Computed values

r2SCAN+rVV10 with HSE06 band edges predicts that the Y$_4$C$_5$ (100)/InGa$_3$N$_4$ (010) [wurtzite (11-20)] interface (remark: this method failed a lab check: a barrier's change between two metals on one substrate) has an electron barrier of 0.261 eV and a hole barrier of 1.93 eV. r2SCAN+rVV10 with HSE06 band edges gives the KZnF$_3$ (110)/InGaP$_2$ (100) [zincblende (110)] interface a valence offset (film less substrate) of -3.74 eV and a conduction offset (film less substrate) of 0.858 eV. r2SCAN+rVV10 with HSE06 band edges predicts that Pnma BaSi2O5(100) on P42/mnm TiO2(100) has a valence offset (film less substrate) of 1.84 eV and a conduction offset (film less substrate) of 5.15 eV. r2SCAN+rVV10 predicts that Ca$_4$Bi$_2$O (001) with a SnO$_2$ (100) overlayer has a work of separation of 1.36 J/m², a shortest distance across of 2.17 Å and an interface dipole of 2.28 eV. r2SCAN+rVV10 predicts that Cu (111) with a HfW$_2$ (111) overlayer, fit 2 has a work of separation of 4.26 J/m², a shortest distance across of 2.51 Å and a contact potential of 0.323 eV. r2SCAN+rVV10 gives MgO (100) with a TaRu (101) overlayer (remark: this method failed a lab check: work of separation) a work of separation of 1.80 J/m². r2SCAN+rVV10 gives Ge (111) with a Ti$_2$InN (0001) overlayer (remark: this method failed a lab check: work of separation) a work of separation of 3.27 J/m². r2SCAN+rVV10 predicts that ScS (100) with an Yb (100) overlayer has a work of separation of 1.55 J/m², a shortest distance across of 2.72 Å and a contact potential of -0.0649 eV.